Calculations on gaseous InMe3(PH3)⁺ (doublet, cation of: trimethyl(phosphine)indium) with ωB97X-D3(BJ) yield a largest angle subtended at In by C and P of 102 °.